Calculated properties

compound, space group, system, functional, remark, result
HZO, "Pc, no. 7", "Fe at the Hf position, polar orthorhombic phase, Hf and Zr in alternate (001) planes, charge -1, spin 5/2, about C1 symmetry, nucleus: Zr with 7 O at 2.02 to 2.29 Å, 3.59 Å from the atom with the most spin", DD-PBE0 on HSE06 geometries, "not checked against measurements; the sign means little, as η is near 1", quadrupole coupling eQVzz/h of ⁹¹Zr 21.5 MHz
monoclinic zirconium oxide, "P2_1/c, no. 14", "Zr vacancy, charge -1, spin 1/2, about C1 symmetry, nucleus: Zr with 7 O at 2.06 to 2.28 Å, 5.8 Å from the atom with the most spin", hybrid DFT (HSE06), the state is in doubt, quadrupole coupling eQVzz/h of ⁹¹Zr -26.1 MHz; field-gradient asymmetry η 0.39; net spin on the atom (in its Voronoi cell) 0.000 electrons
ZrSiO4, I41/amd, "N on O's site, charge 0, spin 1/2, about Cs symmetry, nucleus: Zr with 7 O at 2.12 to 2.30 Å and 1 N at 2.19 Å, 2.19 Å from the atom with the most spin", PBEsol on HSE06 geometries, -, quadrupole coupling eQVzz/h of ⁹¹Zr -29.1 MHz; net spin on the atom (in its Voronoi cell) -0.002 electrons